Computed values

Calculations on C on Si's site near the interface of Al2O3 on 4H-SiC(0001) (3.4 Å into the 4H-SiC from interface 1, the Si face, (0001), of 4H-SiC against Al2O3, at a site bonded to 4 C) with HSE06 (remark: one site in one model; shallow levels aren't counted) yield a lowest-energy charge state throughout the 4H-SiC gap of 0.00 e.
Calculations on an O atom (bonded to 3 In; 3.45 Å from the defect) at interstitial H (charge -1; as a hydroxyl; nearest metals In at 2.6 Å, In at 2.7 Å, In at 2.8 Å, Zn at 3.2 Å and In at 3.2 Å) in amorphous multicomponent oxide with In, Ga and Zn cations in a mole ratio of 4:1:1 with r2SCAN (remark: not checked against measurements; a learned potential made the glass; it may ionize in a larger cell; metals trap two of the electrons, and in HSE06 such forms are almost never as stable as charge +1; without the cell's charged background, about 0.2 eV higher per unit of positive charge; with the core hole its sign may differ) yield an initial-state O 1s core-level binding energy shift relative to the O average in the defect-free film of -0.14 eV and a ΔEB(O 1s, initial state) with respect to the same site in the defect-free cell of -0.01 eV.
Calculations on the association complex formed by Sn(CH₃)₂Cl₂ and Al(CH₃)₃ in the gas phase before they exchange ligands to yield Sn(CH₃)₃Cl and Al(CH₃)₂Cl (spin multiplicity 1) with ωB97X-D3(BJ) yield an Al-Cl internuclear distance for the bond formed in going from reactants to products of 2.49 Å and a MBO(Al–Cl) for the bond formed during the reaction of 0.36.
With r2SCAN on HSE06 geometries, we obtain for a pair made of a Si dopant on a Zr site and a La dopant on a Zr site in monoclinic zirconia (charge 0, spin 1/2, about C1 symmetry, nucleus: Zr with 7 O at 2.03 to 2.24 Å, 2.22 Å from the atom with the most spin) (remark: a lower, rearranged state exists; the isotropic part lacks core polarization; in a test radical the isotropic part was over 25% off the all-electron value) an axial hyperfine parameter b of ⁹¹Zr (defined by A∥ = a + 2b) of 0.50 MHz.
Calculations on a pair made of a Ti dopant on a Si site and a P dopant on a Si site in beta-silicon nitride [P6₃/m, #176] (charge +1, atom: Ti with 4 N at 1.86 to 1.94 Å, part of the defect) with HSE06 ΔSCF on r2SCAN geometries (remark: such values missed their lab check, which had only other elements) yield a Ti 2p core-level binding energy shift relative to substitutional Ti on the Si site in charge state 0 of 0.66 eV.
Calculations on Al on Zr's site next to La on Zr's site in HfZrO4 [Pc] (polar orthorhombic phase, Hf and Zr in alternate (001) planes, charge -2, atom: Al with 5 O at 1.83 to 2.12 Å, part of the defect) with r2SCAN yield a ground-state partial charge on aluminum from Bader analysis of 2.50 e.
With r2SCAN, we obtain for a Ga atom (bonded to 4 O; 3.59 Å from the defect) at an O vacancy (charge 0; the missing O was bonded to 2 In and 1 Ga; nearest metals Ga at 1.6 Å, In at 1.7 Å, In at 2.7 Å, In at 2.9 Å and Ga at 3.4 Å) in amorphous indium gallium oxide with an atomic In:Ga ratio of 1:2 (remark: such values missed their lab check; a learned potential made the glass) a ⁷¹Ga quadrupole coupling constant (C_Q) of -6.8 MHz and a quadrupolar asymmetry parameter ηQ of 0.13.
Calculations on a pair made of an In vacancy and a P-on-In antisite defect in InP (indium phosphide) (spin-1/2 center with charge 0, near-Cs symmetry) with PBEsol on HSE06 geometries (remark: a lower, rearranged state exists) yield a total net spin on indium atoms of 0.07 electrons and a total net spin on phosphorus atoms of 0.93 electrons.
With TASK, we obtain for interstitial O near the interface of amorphous HfO2 on amorphous InGa3Zn2O8 (0.7 Å into the amorphous HfO2 from interface 1, bonded to 2 O at charge +2, bonded to 2 Hf + 2 Zn at charge -2) (remark: one site in one model; a metastable level in HSE06; the glass itself may hold the carrier; includes a wider rearrangement of the stack; the same calculation in HSE06 missed its lab check) a thermodynamic transition level ε(-1/-2) relative to the valence band maximum of amorphous InGa₃Zn₂O₈ of 0.68 eV.
With RPBE on r2SCAN geometries, we obtain for an extra La atom in amorphous TiSi (relaxed from the largest voids, mean over sites) (remark: the same calculation in r2SCAN missed its lab check; a learned potential made the glass; some hops end in hardly any well; single hops understate the barrier to diffusion) a min Em (single hop) of 2.10 eV and a solution energy at the easiest hop's saddle against bulk La of 2.92 eV.
With HSE06, we obtain for Sc on a lattice site in cubic diamond (carbon) (charge 0, spin 1/2, about Cs symmetry, nucleus: C with 3 C at 1.46 to 1.51 Å and 1 Sc at 1.86 Å, with the most spin, mean of 2 alike) a carbon-13 contact hyperfine coupling of 46.7 MHz, an anisotropic ¹³C HFC A_aniso (A∥ = A_iso + 2A_aniso) of 40.3 MHz, an integrated spin magnetization in the atom's Voronoi volume of 0.312 electrons, a s-projected spin magnetization within the atom's PAW sphere of 0.013 electrons and a local p-channel spin population (PAW-sphere projection) of 0.216 electrons.
Calculations on the reaction Si-C + CH3OH → Si-OCH3 + H-C of one molecule with one Si-C bond in H-containing amorphous SiBCN (8 at.% H, simulated as Si₂₈B₂₄N₅₄C₈H₁₀) (bare network before the molecule enters, at one typical 1.9 Å bond between the target Si center with 3 N and 1 C ligands and a leaving C connected to 2 B and 2 Si at 99, 107 and 119 degrees to that bond) with r2SCAN+rVV10 (remark: the glass is a bond-switching model) yield a Bader charge on the attacked Si atom of 3.00 e and a leaving C Bader charge of -2.74 e.
Calculations on SrHfO₃ perovskite (1 In replacing Hf, 1 H interstitial, 8-f.u. cell) (most stable configuration found, fully relaxed, P1 symmetry, pseudocubic a ≤ b ≤ c, clamped single-domain values at 0 K) with PBEsol (remark: the same calculation in r2SCAN+rVV10 missed its lab check) yield an average static dielectric constant of 27.5, a static dielectric constant ε0 in the a direction of 24.6, a b-axis static k value of 25.9 and a zero-frequency relative permittivity for E ∥ c of 31.9.
With ωB97M-V/C-PCM//B3LYP-D4, we obtain for aqueous-phase Sn–O bond breaking by the HF₂⁻ anion in tin silicate modeled by the Sn(OH)₃-OSi(OH)₃ cluster (microsolvated by 3 extra waters, 1 mol/L etchant, metal binds the entering ligand first) (remark: this method missed its lab check; the metal has fewer neighbors than in many solids, so may react far more easily than its film; the metal may hold too few waters; ωB97M-V's barriers on metals are below measured ones; forms with a further bridge, which can be much lower, were left out) a ΔG‡(25 °C, largest rise from reactants or any earlier minimum) of 48.3 kJ mol⁻¹ and a log10 of the per-bond transition state theory rate in s⁻¹ at 25 °C in 1 M etchant of 4.3.
Calculations on the aqueous Si(OH)₃-Ge(GeH₃)₃ + HF₂⁻ reaction (Si–Ge cleavage, SiGe cluster model) (plus 3 explicit H2O, etchant conc. 1 M, proceeding associatively) with LC-ωPBE-D3(BJ)/SMD//B3LYP-D4 (remark: this method missed its lab check) yield a Gibbs energy ΔG of the post-reactive complex relative to the reactants at infinite separation (25 °C) of -74.5 kJ mol⁻¹.
Calculations on RhCl(PF₃)₂* → RhCl(PF₃)* + PF₃* on CO-precovered Rh(111) (7.6 CO/nm²) (simulation cell of 1.57 nm² in the surface plane) with rev-vdW-DF2 (remark: the barrier may be too high, as the path starts above the reactants' lowest state; an earlier saddle may be higher) yield a Rh-F separation at the saddle point for the dissociating bond of 2.67 Å, a ν‡ (magnitude of the imaginary frequency, fixed slab) of 51 cm^-1, a net adsorbate charge at the transition state from Bader analysis of 0.04 e and a zero-point energy correction to the forward activation energy of -0.02 eV.
With PBE0-D3(BJ)//ωB97X-D3(BJ), we obtain for the gas-phase dissociation TeCl(NHtBu) → Te(NHtBu) + Cl (remark: not checked against measurements) a BDE(0 K) of 2.78 eV.
Calculations on an N vacancy near the interface of SiO2 on Si3N4 (model 2) (at a depth of 4.9 Å in amorphous Si₃N₄ from interface 2, 3-fold coordinated by Si) with HSE06 (remark: one site in one model; the glass itself may hold the carrier; not converged with the cell's size; this method missed its lab check) yield a thermodynamic transition level ε(-1/-3) relative to the valence band maximum of amorphous Si₃N₄ of 3.64 eV, an EC − Et (-1/-3, a-Si₃N₄) of 0.80 eV, a thermodynamic transition level ε(-1/-3) relative to the valence band maximum of amorphous SiO₂ of 6.25 eV and an EC − Et (-1/-3, a-SiO₂) of 1.22 eV.
Calculations on the gas-phase abstraction Rh(EtCp)(chd) + OH → Rh(cyclo[C(CH2CH2)CHCHCHCH])(chd) + H2O (chd: 1,3-cyclohexadiene) with PBE0-D3(BJ)//ωB97X-D3(BJ) (remark: the same calculation in ωB97M-V missed its lab check on activation energies) yield an enthalpic barrier at 298 K from infinitely separated reactants along the doublet reaction path of -23.1 kJ mol⁻¹.
Calculations on an In atom (bonded to 5 O at 2.02 to 2.15 Å) in amorphous In-Ga-Zn oxide (In:Ga:Zn = 10:1:1) (defect-free, quenched sample 7) with r2SCAN (remark: such values missed their lab check, which had only other elements; a learned potential made the glass) yield a quadrupole coupling constant C_Q of ¹¹⁵In of 271 MHz and a quadrupolar asymmetry parameter ηQ of 0.34.
Calculations on an In atom (bonded to 5 O; 3.45 Å from the defect) at an O vacancy (charge 0; the missing O was bonded to 3 In; nearest metals In at 1.5 Å, In at 2.2 Å, In at 2.6 Å, In at 3.5 Å and Zn at 3.5 Å) in amorphous multicomponent oxide with In, Ga and Zn cations in a mole ratio of 5:1:6 with r2SCAN (remark: not checked against measurements; a learned potential made the glass; includes a lasting rearrangement of the glass; with the core hole its sign may differ) yield an initial-state In 1s core-level binding energy shift relative to the In average in the defect-free film of 0.13 eV and a ΔEB(In 1s, initial state) with respect to the same site in the defect-free cell of 0.02 eV.
With r2SCAN+rVV10//rev-vdW-DF2, we obtain for the elementary step HCOOH* ⟶ HCOO* + H* on a Ru(0001) surface precovered with trimethylenemethane, C(CH2)3, at 2.9 nm⁻² (1.02 nm² cell, tmm: trimethylenemethane) (remark: the same calculation in rev-vdW-DF2 missed its lab check on clean surfaces' barriers; the barrier may be too high, as the path starts above the reactants' lowest state; any barrier to entering the layer is left out) a transition-state energy referenced to the vapor-phase reactant of -0.30 eV.
With ωB97X-D3(BJ), we obtain for the reactant complex of the gas-phase protolysis CuI + HN(CH3)2 → Cu(N(CH3)2) + HI (spin multiplicity 1) a Cu–I distance (bond broken in the reaction) of 2.38 Å, a Mayer bond order of the Cu–I bond broken in the reaction of 1.04, a H–N distance (bond broken in the reaction) of 1.02 Å, a Mayer bond order of the H–N bond broken in the reaction of 0.95, a Cu-N internuclear distance for the bond formed in going from reactants to products of 1.98 Å and a MBO(Cu–N) for the bond formed during the reaction of 0.48.
Calculations on oxygen interstitial defect in a-Ga-Zn-O, Ga/Zn = 1/2 (mean across sites) with HSE06 (remark: a learned potential made the glass; not checked against measurements, and a related check on crystals missed) yield an ε(0/2-) − Ev of 1.42 eV.